CsOH (#62) | r2SCAN meta-GGA | F_vib including zero-point energy at 50 K 119 meV per atom | F_vib including zero-point energy at 100 K 113 meV per atom | F_vib including zero-point energy at 200 K 93 meV per atom | F_vib including zero-point energy at 298 K 64 meV per atom | F_vib including zero-point energy at 600 K -57 meV per atom | F_vib including zero-point energy at 1000 K -268 meV per atom